Calculated properties

cobalt monoboride (CoB) [#62], under uniaxial strain of -3.6% in the [100] direction, other dimensions fixed by SevenNet-l3i5 (machine-learned potential) → E_strained − E_unstrained 13.56 meV/atom, axial stress under uniaxial loading (tensile positive) -16.38 GPa
CHfNNb [#156] by SevenNet-l3i5 (machine-learned potential) → ΔHf -1.1 eV atom⁻¹
Al₃InSb₄ [#25], (100) plane strained biaxially by -2.25% by GGA-PBE (remark: doubtful) → ε∞ (isotropic average) 13.75, direction-averaged n(0) 3.708
BGaSb₂ [#156] by PET-OMAD-S (machine-learned potential) → ΔHf 0.3 eV atom⁻¹
AgI₄Sc [#10] by DFT-LDA → volume per atom 32 A^3/atom
O₄Ta₂Te [#12], under 6 GPa by MS2 (remark: doubtful) → electronic density of states near the Fermi level (within about 0.2 eV) 0.093 states/eV per atom
Si₃Sn [#156] by SCAN (remark: doubtful: it includes the strain energy of another functional's geometry) → ΔHf 0.2 eV atom⁻¹
InPN2 [P3m1] by GGA-PBEsol → electronic density of states near the Fermi level (within about 0.2 eV) 0.231 states/eV per atom, Fermi-surface average of vF 5.052 10⁵ m/s
GeSi₁₄Sn [#111], +1.5% [001] uniaxial strain by GGA-PBEsol → E_strained − E_unstrained 1.637 meV/atom, axial stress under uniaxial loading (tensile positive) 1.702 GPa
AgCuGe₄La₂ [#115] by LAK → electronic density of states near the Fermi level (within about 0.2 eV) 0.651 states/eV per atom
Ge₉Pb [#5] by GGA-PBEsol → Fermi-level density of states 0.361 states/eV per atom
AsMnPV [#156], under 3 GPa by CHGNet 0.3.0 (machine-learned potential) → volume per atom 13 A^3/atom
O₂PtSn [#166] by PET-MAD-S 1.6 (machine-learned potential) → modulus of rigidity (Hill average) 26.46 GPa, VRH Young's modulus 74.65 GPa, elastic stiffness c11 156.9 GPa, elastic stiffness c12 97.42 GPa, elastic stiffness c13 131.2 GPa, elastic stiffness c33 327.7 GPa
Ge₂Sc₂Te₅ [#156] by rev-vdW-DF2 → electronic density of states near the Fermi level (within about 0.4 eV) 0.208 states/eV per atom, total energy with respect to the P-3m1 configuration with 29% unlike-atom pairs 11.10 meV/atom
B2 cobalt monoaluminide by r²SCAN → electronic density of states near the Fermi level (within about 0.2 eV) 0.346 states/eV per atom, ħω_p (directional average) 3.821 eV, bulk resistivity × MFP, directional mean 19.52 10⁻¹⁶ Ω m²
Ru₁₁Ta [#155] by GGA-PBE → volume per atom 14 A^3/atom
lead(II) zirconate (PbZrO₃) [#38] by GGA-PBE → lowest zone-centre optic mode frequency (negative when imaginary) -66.74 cm^-1
GeHfNiSi [#6], (001) plane strained biaxially by -1.2% by GGA-PBEsol → electronic density of states near the Fermi level (within about 0.2 eV) 0.526 states/eV per atom, mean in-plane stress σ∥ (positive = tensile) -2.305 GPa
Ag₃Cu₃Sn₂ [#25] by PET-OMAD-S (machine-learned potential) → ΔHf 0.0 eV atom⁻¹
Mo₃O₁₂W [#6], -1.2% [100] uniaxial strain by rev-vdW-DF2 → reciprocal of the direction-averaged inverse hole effective mass 1.732 mₑ, E_strained − E_unstrained 1.164 meV/atom, axial stress under uniaxial loading (tensile positive) -2.328 GPa
HfS₄Sn [#10] by PBE+D3(BJ) → ΔHf -1.1 eV atom⁻¹
trigonal elemental selenium [#152], +2% [11-20] uniaxial strain by r²SCAN+D3(BJ) (remark: doubtful) → reciprocal of the direction-averaged inverse hole effective mass 0.395 mₑ; vs experiment: unstrained Se (trigonal, P3121): hole mass 1.4 m_e (density-of-states)
K2SeBr6 [Fm-3m], at 2 GPa by DFT-LDA (remark: without LO-TO splitting) → highest optical phonon frequency at Γ 247 cm^-1
zinc-blende SnC [F-43m] by GW (G0W0 from LDA) → computed band gap Eg 1.4 eV
Cr₂O₄Pb [#40] by PBE+U → volume per atom 17 A^3/atom
S₆Sn₂Ti, 2D sheet, isotropic in-plane strain of +2.25% by GGA-PBE → EA 5.9 eV
AlAs₆B₅ [#189] by PBE+D3(BJ) → volume per atom 19 A^3/atom
GaTaCGe [P3m1], at 1.5 GPa by GGA-PBEsol → volume per atom 16 A^3/atom
Al₃LuO₆ [#146] by mBJ (remark: doubtful) → reciprocal of the direction-averaged inverse hole effective mass 2.622 mₑ
germanium carbide (GeC) [#194], under 1 GPa by rev-vdW-DF2 (remark: doubtful: the gap is so narrow that the bands may be crossed or inverted) → computed minimum direct energy gap 0.278 eV
Cl₆LiPb₂Rb [#123] by DFT-LDA → ΔHf -1.4 eV atom⁻¹
SeTeZn₂ [#156] by RPBE → volume per atom 28 A^3/atom